{"compound": "beta-silicon nitride", "system": "complex formed by a hydrogen interstitial and a germanium dopant on a silicon site, most favourable atomic arrangement for each defect charge", "method": "DFT-r2SCAN", "remark": "not checked against measurements", "(+/-) transition level above the valence band [eV]": 2.31, "pressure coefficient of ε(+1/-1) − EV [meV/GPa]": 0, "d[EC − ε(+1/-1)]/dP [meV/GPa]": 14}
{"compound": "2H-molybdenum(IV) sulfide", "system": "calcium dopant on a molybdenum site", "method": "DFT-HSE06", "(0/-) acceptor level above the valence band [eV]": 0.13, "(0/-) acceptor level below the conduction band [eV]": 1.32}
{"compound": "tin interstitial in amorphous Si3N4", "system": "mean over the most stable site of each cell", "method": "DFT-r2SCAN", "remark": "not checked against measurements; a learned potential made the glass; the guest binds to a flaw of the glass in some cells; charge or spin leaves the guest in some cells; an electronic state is unsure; a charge between them is left out, as it didn't stay on the guest; inside a band", "(4+/2+) transition level above the valence band [eV]": -0.46}
{"compound": "Pd on Pt's site beside a vacancy of Se in free-standing monolayer 1T-PtSe2", "method": "r2SCAN+rVV10+SOC", "remark": "such values missed their lab check", "(-/2-) double acceptor level above the valence band [eV]": 2.05, "(-/2-) double acceptor level below the conduction band [eV]": -0.65, "vacuum-referenced (-1/-2) charge transition level [eV]": -3.70}
{"compound": "CH on S's site in free-standing monolayer 1T-HfS2", "method": "r2SCAN+rVV10+SOC", "remark": "depends on the cell's size; one charge is never the lowest in HSE06 (negative U); such values missed their lab check", "(0/-) acceptor level above the valence band [eV]": 0.24, "(0/-) acceptor level below the conduction band [eV]": 1.33, "vacuum-referenced (0/-1) charge transition level [eV]": -6.41}
{"compound": "monoclinic ordered In0.125Al0.875N", "space_group": "No. 8", "system": "tungsten interstitial, atomically ordered alloy", "method": "r2SCAN with HSE06 band edges", "remark": "a lower state may be missing; spin-orbit coupling matters here, and is left out; less sure for a partly filled d or f shell; the host's gap may be too narrow", "(2+/+) double donor level above the valence band [eV]": 2.96, "(2+/+) double donor level below the conduction band [eV]": 1.57, "(+/0) donor level above the valence band [eV]": 4.17, "(+/0) donor level below the conduction band [eV]": 0.36}
{"compound": "sellaite (magnesium fluoride)", "system": "iron dopant on a magnesium site", "method": "r2SCAN with HSE06 band edges", "remark": "less sure for a partly filled d or f shell; the host's gap may be too narrow; this method missed its lab check", "(+/0) donor level above the valence band [eV]": 4.43, "(+/0) donor level below the conduction band [eV]": 5.04, "(0/-) acceptor level above the valence band [eV]": 8.90, "(0/-) acceptor level below the conduction band [eV]": 0.57}
{"compound": "Dy2O3", "space_group": "Ia-3", "system": "Mg on Dy's site, on the 8a site with 6 O neighbours at a mean 2.28 Å", "method": "DFT-HSE06", "remark": "a charge may not be stable; the host's gap may be too narrow; not checked against measurements; 4f levels left out", "(3+/2+) triple donor level above the valence band [eV]": 0.31, "(3+/2+) triple donor level below the conduction band [eV]": 5.16, "(2+/+) double donor level above the valence band [eV]": 0.40, "(2+/+) double donor level below the conduction band [eV]": 5.07}
{"compound": "A-lanthanum(III) oxide", "system": "bismuth dopant on a lanthanum site", "method": "G0W0 from r2SCAN + r2SCAN relaxation energies", "remark": "spin-orbit coupling matters here, and is left out; r2SCAN misplaces the host's 4f levels; a charge may not be stable; the host's gap may be too narrow; not converged with the cell's size; not checked against measurements", "(2-/3-) triple acceptor level above the valence band [eV]": 4.34, "(3-/4-) transition level above the valence band [eV]": 4.36}
{"compound": "c-boron nitride", "system": "cobalt interstitial", "method": "DD-RSH-CAM", "remark": "a lower state may be missing; less sure for a partly filled d or f shell; a charge may not be stable; this method missed its lab check", "(3+/2+) triple donor level above the valence band [eV]": 0.02, "(3+/2+) triple donor level below the conduction band [eV]": 6.52}
{"compound": "InGaZnO4", "space_group": "P2/m", "system": "Si on Ga's site next to interstitial O, with its cations ordered, in its lowest form at each charge", "method": "HSEsol", "remark": "not checked against measurements", "(+/-) transition level above the valence band [eV]": 2.11, "pressure coefficient of ε(+1/-1) − EV [meV/GPa]": -10, "d[EC − ε(+1/-1)]/dP [meV/GPa]": 33}
{"compound": "ZB gallium(III) arsenide", "system": "silver interstitial", "method": "r2SCAN with HSE06 band edges + a hydrogenic model with r2SCAN's band mass", "remark": "a lower state may be missing; spin-orbit coupling matters here, and is left out; less sure for a partly filled d or f shell", "(+/0) donor level above the valence band [eV]": 1.35, "(+/0) donor level below the conduction band [eV]": 0.01}
{"compound": "wurtzite ZnO", "space_group": "P63mc", "system": "Ag on Zn's site, net spin 1 μB at charge 0 and 0 μB at charge -1", "method": "DFT-HSE06", "(0/-) acceptor level above the valence band [eV]": 1.14, "(0/-) acceptor level below the conduction band [eV]": 1.41, "measured": "ZnO (P63mc): defect level above the valence band = 0.2 eV (for Ag, acceptor, photoluminescence), defect level below the conduction band = 0.23 eV (for Ag, acceptor, Zn site)"}
{"compound": "cubic boron arsenide", "system": "boron vacancy, total magnetic moment 3 μB for q = 0 and 2 μB for q = -1", "method": "DD-r2SCAN", "remark": "the spin is unsure", "(0/-) acceptor level above the valence band [eV]": 0.71, "(0/-) acceptor level below the conduction band [eV]": 1.17}
{"compound": "freestanding 2H-phase WSe2 monolayer with one Se atom replaced by N under 2% in-plane biaxial compression", "method": "DFT-HSE06", "remark": "such values missed their lab check", "(0/-) acceptor level above the valence band [eV]": 0.76, "(0/-) acceptor level below the conduction band [eV]": 1.39, "vacuum-referenced (0/-1) charge transition level [eV]": -4.64}
{"compound": "intralayer Ga interstitial in free-standing monolayer GaS", "method": "r2SCAN+rVV10", "remark": "the same atoms are lower as another defect; such values missed their lab check", "(+/0) donor level above the valence band [eV]": 1.38, "(+/0) donor level below the conduction band [eV]": 1.43, "vacuum-referenced (+1/0) charge transition level [eV]": -5.11, "(0/-) acceptor level above the valence band [eV]": 2.00, "(0/-) acceptor level below the conduction band [eV]": 0.80, "vacuum-referenced (0/-1) charge transition level [eV]": -4.49}
{"compound": "an adatom of Au on free-standing monolayer 2H-WS2", "method": "dielectric-dependent range-separated hybrid r2SCAN", "remark": "such values missed their lab check", "(+/0) donor level above the valence band [eV]": 0.73, "(+/0) donor level below the conduction band [eV]": 2.19, "vacuum-referenced (+1/0) charge transition level [eV]": -5.70, "(0/-) acceptor level above the valence band [eV]": 2.53, "(0/-) acceptor level below the conduction band [eV]": 0.40, "vacuum-referenced (0/-1) charge transition level [eV]": -3.90}
{"compound": "bixbyite indium sesquioxide", "system": "tungsten dopant on an indium site, 24d Wyckoff site with 6 oxygen neighbors, average site–O distance 2.19 Å", "method": "DFT-HSE06", "remark": "a lower state may be missing; spin-orbit coupling matters here, and is left out; less sure for a partly filled d or f shell; the host's gap may be too narrow", "(3+/2+) triple donor level above the valence band [eV]": 2.41, "(3+/2+) triple donor level below the conduction band [eV]": 0.19}
{"compound": "zinc-blende GeSi", "space_group": "F-43m", "system": "interstitial H", "method": "r2SCAN with HSE06 band edges", "(+/-) transition level above the valence band [eV]": 0.49, "(+/-) transition level below the conduction band [eV]": 0.60}
{"compound": "monoclinic YAl3N4", "space_group": "No. 8", "system": "tungsten dopant on an aluminum site, ordered alloy, Wyckoff position 2a, coordinated by 4 N at an average distance of 1.96 Å", "method": "r2SCAN with HSE06 band edges", "remark": "not converged with the cell's size; spin-orbit coupling matters here, and is left out; less sure for a partly filled d or f shell; a charge may not be stable; the host's gap may be too narrow", "(+/0) donor level above the valence band [eV]": 2.89, "(+/0) donor level below the conduction band [eV]": 0.82, "(0/-) acceptor level above the valence band [eV]": 3.08, "(0/-) acceptor level below the conduction band [eV]": 0.62}
{"compound": "monoclinic hafnium dioxide", "system": "selenium dopant on an oxygen site, on O bonded to 4 Hf at 2.20 Å on average, magnetization 0 μB per cell at charge +6 and 1 μB per cell at charge +5, not the lowest-energy form at charge +6", "method": "DFT-r2SCAN", "remark": "it has rearranged away from the named sites; one charge is never the lowest (negative U); an unsure charge correction; one charge would lose its carrier to a band; this method missed its lab check", "(6+/5+) transition level above the valence band [eV]": -0.36, "(6+/5+) transition level below the conduction band [eV]": 4.95}
{"compound": "β-gallia", "system": "carbon interstitial, spin magnetic moments of 1 and 0 μB in charge states +1 and 0, respectively, metastable in charge state +1", "method": "DD-r2SCAN", "remark": "one charge is never the lowest (negative U)", "(+/0) donor level above the valence band [eV]": 3.58, "(+/0) donor level below the conduction band [eV]": 1.96}
{"compound": "Sb adatom on freestanding monolayer 1T-ZrSe2", "method": "rev-vdW-DF2", "remark": "such values missed their lab check", "(2+/+) double donor level above the valence band [eV]": -0.30, "(2+/+) double donor level below the conduction band [eV]": 0.76, "vacuum-referenced (+2/+1) charge transition level [eV]": -6.07}
{"compound": "yttrium aluminum garnet (Y3Al5O12)", "system": "nitrogen dopant on an oxygen site", "method": "r2SCAN with HSE06 band edges", "remark": "a charge may not be stable; an unsure finite-size correction; the carriers may be the host's own; the host's gap may be too narrow; this method missed its lab check", "(5+/4+) transition level above the valence band [eV]": 0.16, "(5+/4+) transition level below the conduction band [eV]": 6.09}
{"compound": "tetragonal ordered Ge0.25Si0.75", "space_group": "No. 115", "system": "nickel dopant on a silicon site, ordered alloy, Wyckoff position 1c coordinated by 4 Si atoms at 2.36 Å on average", "method": "DD-RSH-CAM", "remark": "less sure for a partly filled d or f shell; this method missed its lab check", "(0/-) acceptor level above the valence band [eV]": 0.12, "(0/-) acceptor level below the conduction band [eV]": 0.78}
{"compound": "α-quartz silicon dioxide", "space_group": "No. 154", "system": "iron interstitial, spin magnetic moments of 3 and 4 μB in charge states +1 and 0, respectively, metastable in charge state +1", "method": "DD-r2SCAN", "(+/0) donor level above the valence band [eV]": 7.84, "(+/0) donor level below the conduction band [eV]": 2.75}
{"compound": "monoclinic zirconium oxide", "system": "boron dopant on an oxygen site, 4e site, 3 Zr + 1 O neighbors, mean distance 2.21 Å", "method": "DD-RSH-CAM", "remark": "an unsure finite-size correction", "(5+/3+) transition level above the valence band [eV]": 4.22, "(5+/3+) transition level below the conduction band [eV]": 2.06}
{"compound": "zinc-blende gallium(III) phosphide", "system": "chromium dopant on a gallium site", "method": "r2SCAN with HSE06 band edges", "remark": "less sure for a partly filled d or f shell; a charge may not be stable; this method missed its lab check", "(-/2-) double acceptor level above the valence band [eV]": 1.98, "(-/2-) double acceptor level below the conduction band [eV]": 0.28, "measured": "GaP (F-43m): defect level above the valence band = 1.85 eV (for Cr, double acceptor (-/=)), defect level below the conduction band = 0.5 eV (for Cr, second acceptor, substitutional, photo-ESR)"}
{"compound": "extra In atom in fluorosilicate glass (SiOF) with 7% F", "system": "mean over the most stable site of each cell", "method": "r2SCAN+rVV10 on r2SCAN geometries", "remark": "not checked against measurements; the glass is a bond-switching model; inside a band", "(3+/2+) triple donor level above the valence band [eV]": -0.25, "(2+/+) double donor level above the valence band [eV]": -0.14}
{"compound": "CuAu-I ordered InGaAs2", "space_group": "P-4m2", "system": "Ga on As's site, net spin 0 μB at charge 0 and 1 μB at charge -1", "method": "DFT-HSE06", "(0/-) acceptor level above the valence band [eV]": 0.60, "(0/-) acceptor level below the conduction band [eV]": 0.03}
{"compound": "an extra Co atom in amorphous SiO2", "system": "mean over cells' lowest sites", "method": "DD-PBE0 on r2SCAN geometries", "remark": "not checked against measurements; a learned potential made the glass; an electronic state is unsure; this method may prefer other sites", "(+/0) donor level above the valence band [eV]": 7.00, "(0/-) acceptor level above the valence band [eV]": 7.96}
{"compound": "rutile SnO2", "space_group": "P42/mnm", "system": "Pd on Sn's site", "method": "DD-RSH-CAM", "remark": "less sure for a partly filled d or f shell; the carriers may be the host's own; a charge may not be stable; the host's gap may be too wide", "(2+/+) double donor level above the valence band [eV]": 1.07, "(2+/+) double donor level below the conduction band [eV]": 3.08}